Calculated properties

* Si(CH3)3 + GeH3Cl abstraction channel of the gas-phase SiCl(CH3)3 + GeH3 reaction: transition-state theory with Eckart tunneling on ωB97M-V//ωB97X-D3(BJ) log10 of the rate constant in cm³ molecule⁻¹ s⁻¹ (100 °C, high-pressure limit) -30.5, log10 of the rate constant in cm³ molecule⁻¹ s⁻¹ (200 °C, high-pressure limit) -26.9, log10 of the rate constant in cm³ molecule⁻¹ s⁻¹ (300 °C, high-pressure limit) -24.5, log10 of the rate constant in cm³ molecule⁻¹ s⁻¹ (400 °C, high-pressure limit) -22.8
* gas-phase silylation reaction Co(CH2CHCH2)(CO)3 + SiHCl3 → Co(SiCl3)(CO)3 + CH3CHCH2: ωB97M-V//ωB97X-D3(BJ) (remark: not checked against measurements; part of the path wasn't followed, so the barrier may be higher) activation enthalpy at 298 K (from separated reactants, singlet path) 64.5 kJ/mol
* acid ionization of [Ba(C2O4)(H2O)8] to [Ba(C2O4)(OH)(H2O)6]⁻ and H⁺ with loss of H2O in aqueous solution, ligand, in any protonation state: oxalate: ωB97M-V/C-PCM//B3LYP-D4 with no outer waters and a literature proton hydration energy (remark: the same calculation in ωB97M-V/SMD missed its lab check) pKa at 25 °C 17.0
* C dangling bond (backed by three Si, a C adatom over a second-layer C) with added NH2 near the interface of SiO2 on the polar faces of 4H-SiC, in a-SiO2 0.4 Å from interface 1, the Si-face 4H-SiC(0001)/a-SiO2 interface: hybrid DFT (HSE06) (remark: one site in one model; the passivant also bonds to other atoms; the defect moves or rebonds away from this site; this method missed its lab check) isotropic C-13 hyperfine coupling of the atom with the most spin (charge state +1) 218.4 MHz
* am-Ga2O3, Ga atom (bonded to 5 O; 2.90 Å from the defect) at interstitial H (charge -1; as a hydroxyl; nearest metals Ga at 2.4 Å, Ga at 2.5 Å, Ga at 2.7 Å, Ga at 2.9 Å and Ga at 3.2 Å): HSE06 on r2SCAN geometries (remark: such values missed their lab check; a learned potential made the glass; metals trap two of the electrons; includes a lasting rearrangement of the glass) quadrupole coupling C_Q of ⁷¹Ga -16.0 MHz
* supported Zn_6 cluster on hydroxylated α-Al2O3(0001) at a bridging-OH density of 15.3 nm⁻², minimum-energy configuration found, non-reacted with the surface: HSE06+D3(BJ)//r2SCAN+rVV10 (remark: the same calculation in r2SCAN+rVV10 missed its lab check) binding energy per atom against isolated adatoms (positive if bound) 0.13 eV, binding energy per atom against free atoms (positive if bound) 0.49 eV, energy to split into adsorbed clusters of 4 and 2 atoms 0.28 eV
* Mo(110) with one threefold-site O atom per two top-layer Mo atoms (2×1 periodicity), C atom (in C6H14N; bonded to 3 H and C; one of 4 alike) of the adsorbed product of the step SiH3(NiPr2) → SiH3* + NiPr2*, 0.89 nm⁻² coverage: r2SCAN ΔSCF on r2SCAN+rVV10 geometries (remark: its lab check passed, but had no case like this; the product may have lower forms) core-level C 1s binding energy (from the Fermi level, calibrated to one measured line) 284.25 eV
* bilayer of GaSe-type GaInS2 (S-In-Ga-S from the bottom) on SnSe2 sliding from AbC AbbA to AbC BccB stacking, registry given bottom first, anions in caps, strained to a shared lattice constant a: optB86b-vdW (remark: not checked against measurements; sensitive to the choice of valence shells) interlayer binding energy (in AbC AbbA stacking) 19.78 meV/Å², sliding barrier (out of AbC AbbA stacking) 18.99 meV per unit cell, sliding barrier per area (out of AbC AbbA stacking) 1.540 meV/Å², sliding barrier (out of AbC BccB stacking) 13.41 meV per unit cell, peak interlayer shear stress (out of AbC AbbA stacking) 338 MPa
* zinc-blende GaP [F-43m], As on Ga's site, in its lowest form at each charge: DD-r2SCAN (remark: the same atoms are lower as another defect; not checked against measurements) isotropic principal value of the elastic dipole (positive if it expands the crystal) (charge +2, Fermi level at the valence band top) 2.4 eV
* bare AlN(10-10), ordered monolayer of the sulfonic acid C8H18O3S (R-SO3H → RSO3* + H*, R = octyl, H* on a surface anion), 3.24 molecules per nm², 1 per cell: rev-vdW-DF2 (remark: this kind of calculation missed its lab check; such changes were mostly too negative) change in work function on coating (the step in the vacuum level, with no band bending) -0.75 eV
* the reaction Hf(NH3)I3* → Hf(NH3)I2* + I* on Hf/N-terminated HfN(100): rev-vdW-DF2 (remark: this method puts whole depositions too far uphill) reaction energy (each species adsorbed separately) 0.10 eV
* gaseous GaMe(NMe3), name: methyl(trimethylamine)gallium: binary-encounter-Bethe (BEB) theory on G0W0 levels//ωB97X-D3(BJ) (remark: not checked against measurements) total electron-impact ionization cross section at 8 eV 0.408 Å², total electron-impact ionization cross section at 10 eV 1.18 Å², total electron-impact ionization cross section at 12 eV 2.02 Å², total electron-impact ionization cross section at 15 eV 3.92 Å², total electron-impact ionization cross section at 20 eV 7.97 Å², total electron-impact ionization cross section at 30 eV 13.7 Å²
* nickel monosilicide [Pnma], hafnium diffusion via vacancies, Ni-substitutional, in a pair with V_Ni, axes chosen so that c > a > b, rich limits at Δμ_i = 0 or zero vacancy formation energy, whichever is reached first, without other compounds: DFT (r2SCAN) (remark: this method missed its lab check; an upper bound; diffusion in real samples may be far faster) activation energy of diffusion with equilibrium vacancies (Ni-rich) 3.43 eV, activation energy of diffusion with equilibrium vacancies (Si-rich) 2.48 eV
* bare Ta(110), ordered monolayer of the carboxylic acid C8H8O2 (R-COOH → RCOO* + ½ H2, R = benzyl), 3.72 molecules per nm², 2 per cell: rev-vdW-DF2 (remark: this kind of calculation missed its lab check; such changes were mostly too negative; a carboxylate has bent over, and binds through its carbon too) change in work function on coating -1.13 eV
* InAlP2 [P-4m2], indium-site barium, Δμ_i = 0 for all elements, relative to the elemental phases: r2SCAN with HSE06 band edges (remark: not converged with the cell's size; not checked against measurements) formation energy with Fermi level in mid gap 1.11 eV, most stable charge with Fermi level in mid gap -1 e
* H2O2 on Pt(111): rev-vdW-DF2 (remark: some starts fell apart, so it may be short-lived) zero-point energy change on adsorption 0.02 eV, net Bader charge on the adsorbate 0.04 e, work function change on adsorption (one adsorbate per 1.29 nm²) -0.03 eV, highest harmonic wavenumber of the adsorbate 3490 cm-1
* low-density non-crystalline InGaZnO4 (mass density 5.53 g/cm³), Ga atom (bonded to 4 O; 2.82 Å from the defect) at interstitial H (charge +1; as a hydroxyl; nearest metals Ga at 2.3 Å, Zn at 2.3 Å, Zn at 2.7 Å, Ga at 2.8 Å and In at 3.0 Å): DFT (r2SCAN) (remark: not checked against measurements; a learned potential made the glass; without the cell's charged background, about 0.2 eV higher per unit of positive charge; with the core hole its sign may differ) initial-state Ga 1s binding-energy shift (relative to its element's mean in the defect-free film) 0.07 eV, initial-state Ga 1s binding-energy shift (relative to the same atom without the defect) 0.25 eV
* amorphous InGaZnO_x (In/Ga/Zn molar ratio 1/1/2), O atom (bonded to 2 In, 1 Ga and 1 Zn; to 1 In, 1 Ga and 1 Zn without the defect; 2.88 Å from the defect) at an O vacancy (charge 0; the missing O was bonded to 1 In, 1 Ga and 2 Zn; nearest metals Ga at 1.6 Å, In at 1.6 Å, Zn at 2.7 Å, Zn at 2.9 Å and Ga at 3.1 Å): DFT (r2SCAN) (remark: such values missed their lab check; a learned potential made the glass) quadrupole coupling C_Q of ¹⁷O 1.80 MHz, field-gradient asymmetry η 0.70
* amorphous SiO2 surface with 1.4 free OH/nm², etch step (*O)3Si(OH) + HF(g) + NH3(g) → (*O)2SiF(OH) + *OH + NH3(g) (HF breaking the Si-O back bond, with NH3 as the proton's relay), scission of the 1.66 Å bond at the Si with starting Si-O bonds of 1.62, 1.64, 1.64 and 1.66 Å, in-plane cell area 1.45 nm²: r2SCAN+rVV10 (remark: one patch of a glass that a learned potential made; one site of one small amorphous model; the surface is metastable, as it has a lower form) highest occupied level of the slab (before the step, relative to vacuum) -8.00 eV, lowest unoccupied level of the slab (before the step, relative to vacuum) -2.22 eV, highest occupied level of the slab (after the step, with any gaseous product gone, relative to vacuum) -7.65 eV, lowest unoccupied level of the slab (after the step, with any gaseous product gone, relative to vacuum) -1.65 eV
* monoclinic zirconia, zirconium-site silicon paired with zirconium-site yttrium, charge -1, C1 symmetry, local vibrational mode: the 2nd highest of 3: DFT (r2SCAN) share of the mode's kinetic energy (on an O 1.64 Å from the defect's Si, the higher in share of 2 such) 0.46, share of the mode's kinetic energy (on the defect's Si) 0.27, share of the mode's kinetic energy (on an O 1.64 Å from the defect's Si, the lower in share of 2 such) 0.19
* amorphous In-Ga-Zn oxide (In:Ga:Zn = 2:3:1), Ga atom (neighbours O at 1.88, 1.92, 1.94 and 2.00 Å; H at 1.61 Å; nearest metal Ga at 2.99 Å; 1.61 Å from the defect) at an O vacancy holding one H (charge -1; as H on metal; the missing O was bonded to 1 In, 2 Ga and 1 Zn; nearest metals In at 1.6 Å, Ga at 2.0 Å, Ga at 2.1 Å, Zn at 2.7 Å and Ga at 3.5 Å): LAK on r2SCAN geometries (remark: such values missed their lab check; a learned potential made the glass; it may ionize in a larger cell; metals trap two of the electrons, and in HSE06 such forms are almost never as stable as charge +1) quadrupole coupling C_Q of ⁷¹Ga 24.8 MHz, field-gradient asymmetry η 0.86
* model 2 of the amorphous SiO2/amorphous InGaZnO4 heterostructure, In atom (bonded to 5 O at 2.05 to 2.23 Å and 1 F at 2.20 Å; bonded to the added F; 2.6 Å into the amorphous InGaZnO4 from the interface) at an O vacancy with added F (charge +1; 3.5 Å into the amorphous InGaZnO4 from the interface) in a stack: PBEsol ΔSCF on HSE06 geometries (remark: atoms' shifts narrowly missed their lab check; one small model of the interface) core-level In 3d binding-energy shift (relative to the same atom without the defect) 0.62 eV, initial-state part of the In 3d shift (relative to the same atom without the defect) 0.61 eV, final-state (screening) part of the In 3d shift (relative to the same atom without the defect) 0.01 eV
* carbon [Fd-3m], interstitial nickel, defect charge +1, spin magnetic moment 1 μ_B: r2SCAN + T-matrix (remark: not checked against measurements; leaves out scattering by the defect's spin or reorientation; rough, as its electronic state depends on the k-points; rough, as an atom is too loosely held to be harmonic) lowest resonant phonon-scattering frequency (sharp or broad, from the scattering phase shifts) 1.2 THz
* TiSi [Pnma], dissolved Cr, rich limits set by the pure elements or spontaneous vacancies, ignoring other compounds: DFT (r2SCAN) (remark: not checked against measurements) equilibrium activation energy of diffusion as an interstitial, from its most stable site (Ti-rich) 4.03 eV, equilibrium activation energy of diffusion as an interstitial, from its most stable site (Si-rich) 4.88 eV
* adsorbate-free monoclinic HfO2(-111) surface, ordered monolayer of the carboxylic acid C7H5F9O2 (R-COOH → RCOO* + H*, R = 1H,1H,2H,2H-perfluorohexyl, H* on a surface anion), areal density 3.44 nm⁻², 3-molecule supercell: rev-vdW-DF2 (remark: this kind of calculation missed its lab check; such changes were mostly too negative) change in work function on coating (the step in the vacuum level, with no band bending) -0.76 eV
* reaction Rh(Cp)* → Rh(cyclo[CCHCHCHCH])* + H* on Al/Rh-terminated RhAl(110) precovered with 2.0 Al(CH3) per nm², surface cell area 1.01 nm²: harmonic transition-state theory on r2SCAN+rVV10//rev-vdW-DF2 (remark: the same calculation in rev-vdW-DF2 missed its lab check on clean surfaces' barriers; an adsorbed state may be short-lived) log10 of the backward rate constant in s⁻¹ (300 °C, per site at unit coverages) 7.3
* V-doped SiGe (F-43m, 6.25% of Si sites substituted, 1.5×10²¹ cm⁻³), ordered alloy, neutral dopants in a periodic supercell, undoped r2SCAN lattice parameters, without SOC: TASK on r2SCAN geometries (remark: not checked against measurements) mean energy of the minority-spin V d level in the conduction band (above the valence band edge) 3.27 eV, bottom of the minority-spin V d level in the conduction band (above the valence band edge) 2.39 eV, top of the minority-spin V d level in the conduction band (above the valence band edge) 4.15 eV, filling of the minority-spin V d level in the conduction band 0.0 %, share on V of the minority-spin V d level in the conduction band 38 %
* 2H-MoS2:Ti (P63/mmc, [Ti] = 7.7×10²⁰ cm⁻³, 4.17% of Mo sites), layered bulk crystal, periodic neutral dopants, pristine r2SCAN+rVV10 cell, no SOC: HSE06 on r2SCAN+rVV10 geometries (remark: not checked against measurements) calculated band gap of the undoped host 1.489 eV, calculated gap between the doped cell's filled and empty bands (at the sampled k-points) 0.345 eV
* 4H-SiC [P63mc], Ta on Si's site, 4H polytype, charge -1, spin 1, on the quasi-cubic site of Si, about C3v symmetry, nucleus: Si with 4 C at 1.86 to 1.91 Å, 3.31 Å from the atom with the most spin, mean of 3 alike: hybrid DFT (HSE06) (remark: the isotropic part lacks core polarization) isotropic ²⁹Si hyperfine coupling a -24.5 MHz, axial ²⁹Si hyperfine coupling b (A∥ = a + 2b) -0.74 MHz
* reaction Rh(MeCp)* → Rh* + (MeCp)* on Rh(211): harmonic transition-state theory on rev-vdW-DF2 (remark: this method missed its lab check on barriers; an adsorbate's ring lies on the surface, and has nearly left its metal) log10 of the forward rate constant in s⁻¹ (200 °C) 7.5, log10 of the forward rate constant in s⁻¹ (300 °C) 8.3, log10 of the forward rate constant in s⁻¹ (400 °C) 8.9
* Si(100)-(2×1), with one Cl on each dimer atom, etch step (*Si)2(*SiCl)Si• + PF5(g) → (*Si)2(*SiCl)SiF + PF4(g) (the dangling bond taking F from PF5), 1.18 nm² cell: HSE06-D3(BJ)//r2SCAN+rVV10 (remark: its k-points omit Γ, so the gap may be too wide) calculated gap of the thin slab with its surface states (before the step) 1.48 eV, highest occupied level of the slab (before the step, relative to vacuum) -6.32 eV, lowest unoccupied level of the slab (before the step, relative to vacuum) -4.84 eV, calculated gap of the thin slab with its surface states (at the transition state) 0.63 eV, calculated gap of the thin slab with its surface states (after the step, with any gaseous product gone) 1.95 eV, highest occupied level of the slab (after the step, with any gaseous product gone, relative to vacuum) -6.61 eV
* indium gallium oxide (amorphous, 3 In per 1 Ga), O atom (neighbours In at 2.03 Å (which has 4 O), In at 2.10 Å (6 O), In at 2.20 Å (5 O); 2.63 Å from the defect) at an O vacancy holding two H (charge 0; as two H on metals; the missing O was bonded to 3 In and 1 Ga; nearest metals Ga at 2.1 Å, In at 2.2 Å, In at 2.2 Å, In at 2.3 Å and In at 3.6 Å): r2SCAN ΔSCF (remark: not checked against measurements; a learned potential made the glass) core-level O 1s binding-energy shift (relative to its element's mean in the defect-free film) -0.58 eV